Si5C [P3m1], at 2 GPa; MEAM (force field); lowest optical phonon at the zone centre (negative if imaginary) 148.8 cm⁻¹
Al4BSb5 [R3m]; PET-MAD-S 1.6 (machine-learned potential); lowest optical phonon at the zone centre (negative if imaginary) 38.96 cm⁻¹
HfRuCoAl [F-43m]; DFT-PBEsol; lowest optical phonon at the zone centre (negative if imaginary) 197.5 cm⁻¹
ordered RuCuZn1.5Cd0.5 [Fmmm]; DFT-HSE06; lowest optical phonon at the zone centre (negative if imaginary) 58.92 cm⁻¹
La4SnSe3 [I4/mmm], -0.8% uniaxial strain along [100]; DFT-r2SCAN; lowest optical phonon at the zone centre (negative if imaginary) 67.50 cm⁻¹
TaNb2VC4 [P3m1], on the lattice of TaNb2SiC4; DFT-r2SCAN; lowest optical phonon at the zone centre (negative if imaginary) 78.11 cm⁻¹
SrCa5S6 [C2/m]; DFT-r2SCAN; lowest optical phonon at the zone centre (negative if imaginary) 125.5 cm⁻¹; mean lattice thermal conductivity at 300 K 9.588 W/(m K); mean lattice thermal conductivity at 300 K with a single isotope of each element 9.859 W/(m K)
Li2O [P42/mnm], -0.75% uniaxial strain along [100]; DFT-PBEsol; lowest optical phonon at the zone centre (negative if imaginary) 150.2 cm⁻¹; mean lattice thermal conductivity at 300 K 18.78 W/(m K); lattice thermal conductivity across the c axis at 300 K 15.20 W/(m K); lattice thermal conductivity along the c axis at 300 K 25.93 W/(m K); mean lattice thermal conductivity at 300 K with a single isotope of each element 19.36 W/(m K)
Ba3Bi2O5Se [P4/mmm]; DFT-r2SCAN; lowest optical phonon at the zone centre (negative if imaginary) -39.84 cm⁻¹
ordered Mg0.4Zn0.6S [Imm2]; DFT-r2SCAN; lowest optical phonon at the zone centre (negative if imaginary) 67.51 cm⁻¹; mean lattice thermal conductivity at 300 K 14.01 W/(m K); mean lattice thermal conductivity at 300 K with a single isotope of each element 14.53 W/(m K)
ordered In0.75Ga0.25N [P3m1]; DFT-r2SCAN; lowest optical phonon at the zone centre (negative if imaginary) 65.80 cm⁻¹; mean lattice thermal conductivity at 300 K 56.66 W/(m K); lattice thermal conductivity across the c axis at 300 K 62.09 W/(m K); lattice thermal conductivity along the c axis at 300 K 45.80 W/(m K); mean lattice thermal conductivity at 300 K with a single isotope of each element 57.60 W/(m K)
KCdP [P63/mmc]; DFT-HSE06; lowest optical phonon at the zone centre (negative if imaginary) 47.16 cm⁻¹
tetrataenite (NiFe), -1.5% uniaxial strain along [100]; MACE-MPA-0 (machine-learned potential); lowest optical phonon at the zone centre (negative if imaginary) 168.7 cm⁻¹
BeCd3SeTe3 [P3m1]; PET-OMAD-S+D3(BJ) (machine-learned potential); lowest optical phonon at the zone centre (negative if imaginary) 21.33 cm⁻¹; mean lattice thermal conductivity at 300 K 1.667 W/(m K); lattice thermal conductivity across the c axis at 300 K 2.070 W/(m K); lattice thermal conductivity along the c axis at 300 K 0.861 W/(m K); mean lattice thermal conductivity at 300 K with a single isotope of each element 1.710 W/(m K)
ordered Cs1.5Li0.5Mo0.5W0.5O4 [P3m1]; PET-OMat-S (machine-learned potential); lowest optical phonon at the zone centre (negative if imaginary) 20.13 cm⁻¹
Au4SnIn [Cmmm]; PET-OMat-S (machine-learned potential); lowest optical phonon at the zone centre (negative if imaginary) 27.93 cm⁻¹